Computed values

compound, symmetry, functional, average volume per atom [A^3/atom]
hexagonal BaAlSn, #194, r2SCAN, 32.6
orthorhombic PbTiS₃, #62, r2SCAN, 22.1
hexagonal calcium zirconium selenide (CaZrSe₃), #194, r2SCAN+rVV10, 26.6
monoclinic MnInSn₂Se₄, #10, r2SCAN+rVV10, 24.5
Sc4Nb2Sn3C3, C2/c, r2SCAN, 17.1
monoclinic BaLaAlS₄, #11, r2SCAN+rVV10, 25.6
Sc3Au2Zn, P-3m1, r2SCAN, 19.1
monoclinic Fe(AsF₃)₂(AsF₆)₂, #14, r2SCAN+U+rVV10, 13.6
triclinic C₁₇H₁₈N₄S, #2, r2SCAN+rVV10, 9.5
HfZr3Sn2C2, P3m1, r2SCAN, 17.9
triclinic RaCo(SO₄)₂, #2, r2SCAN+U, 14.4
orthorhombic Ca₅LaZn₆, #65, r2SCAN, 24.8
monoclinic K₂CeYS₄, #10, r2SCAN+rVV10, 26.7
cubic Y₄MgRh, #216, r2SCAN, 27.3
cubic TiVMo₂, #216, r2SCAN, 15.3
CsRbCuBr4, P21, r2SCAN+U+rVV10, 34.4
tetragonal ZrIr₄Zn₂Sn, #123, r2SCAN, 15.4
orthorhombic AcSnH, #63, r2SCAN, 23.5
monoclinic La₄Pd₂Cu₅, #10, r2SCAN, 22.3
monoclinic Ca₄RuAg, #15, r2SCAN, 29.2
NbRuRhIr, Pmmm, r2SCAN, 14.6
tetragonal Sc₃Rh₅Si₂, #127, r2SCAN, 15.6
Pd6ZnIn3, P21/m, r2SCAN, 16.2
HfZrNb14, Cmmm, r2SCAN, 18.5
orthorhombic Ti₃Ta₃Pt₂, #25, r2SCAN, 16.5
triclinic Na₂LiMnCl₆, #1, r2SCAN+U, 22.6
K2LiTl3Cl6, C2/m, r2SCAN+rVV10, 28.4
orthorhombic La₃ZnN, #62, r2SCAN+rVV10, 25.5
DyCo3Ga2, P6/mmm, r2SCAN, 14.7
orthorhombic ScZrPd₂, #63, r2SCAN, 18.4
tetragonal BaPd₄Au₈, #139, r2SCAN, 18.7
Sr2Pd2Sn3, C2/m, r2SCAN, 25.3